cubic tetranickel nitride (+1% biaxial strain in the (110) plane) was studied in PBEsol, where its cell volume per atom equals 10 Å³ per atom.